crystal, method, remark, thermochemical threshold Eth(0 K) [eV]
gas-phase ion-pair formation e⁻ + SiMe2F(NHSiMe3) → SiMe2(NHSiMe3)⁺ + F⁻ + e⁻, CCSD(T)//ωB97X-D3(BJ), not checked against measurements, 9.08